DFT results

formula & case & functional & remark & result \\
\hline
beta-Si$_3$N$_4$ (0001) with 6.0 OH and 6.0 NH groups per nm² & bis(acetylacetonato)dioxomolybdenum adsorbed, 1.50 nm² periodic slab model & r2SCAN+rVV10 & the slab has a lower form & shortest oxygen–hydrogen distance, from the molecule to the surface 1.84 Å; net Bader charge of the adsorbed molecule 0.03 e \\
SiOCH, modeled as methylated amorphous SiO$_2$ with 2.8 Si-CH$_3$ and 1.4 OH per nm² & tris(acetylacetonato)ruthenium adsorbed on a full inhibitor layer of (dimethylamino)trimethylsilane (bound by SiMe3(NMe2) + H* → SiC3H9* + C2H7N; 0.7 per nm²), 1.45 nm² periodic slab model & r2SCAN+rVV10 & crowded by its periodic images; one patch of a glass that a learned potential made; the slab may have a lower form & shortest oxygen–hydrogen distance, from the molecule to the surface 2.59 Å; vertical position of the precursor's Ru atom relative to the topmost non-hydrogen atom of the unperturbed layer, positive above 0.4 Å; net Bader charge of the adsorbed molecule 0.00 e \\
TiN(111), with a full layer of O in the places of the next N, and H on one O in three & butanal adsorbed, 0.93 nm² cell & r2SCAN+rVV10 & - & shortest oxygen–hydrogen distance, from the molecule to the surface 1.72 Å; net Bader charge of the adsorbed molecule 0.02 e \\
amorphous Al2O3 with 7.2 OH per nm² & isopropoxodimethylaluminium adsorbed on a full inhibitor layer of bis(dimethylamino)dimethylsilane (bound by SiMe2(NMe2)2 + H* → SiC4H12N* + C2H7N; 1.8 per nm²), 1.11 nm² cell & r2SCAN+rVV10 & one patch of a glass that a learned potential made; the slab has a lower form & shortest oxygen–hydrogen distance, from the molecule to the surface 2.20 Å; shortest aluminum–oxygen distance, from the molecule to the surface 1.85 Å; vertical position of the precursor's Al atom relative to the topmost non-hydrogen atom of the unperturbed layer, positive above -1.2 Å; net Bader charge of the adsorbed molecule 0.03 e \\
amorphous Ta2O5 with 4.7 OH per nm² & tricarbonyl(1,3-cyclohexadiene)ruthenium adsorbed, 1.27 nm² cell & r2SCAN+rVV10 & one patch of a glass that a learned potential made; the slab has a lower form & shortest oxygen–hydrogen distance, from the molecule to the surface 1.99 Å; net Bader charge of the adsorbed molecule 0.05 e \\